Simulation summary

TlIn₅Se₇ (P2₁/m)
functional: DFT-HSE06
computed bandgap energy: 0.76 eV

CrN₂ (P6₃/mmc)
functional: DFT-r2SCAN
shear modulus μ: 250 GPa
Young's modulus E: 604 GPa